Ba3InTa4O12 (space group Im-3m) by r2SCAN, for the best-conducting or the mean polarisation => energy of the lowest plasmon for the best-conducting or the mean polarisation 1.95 eV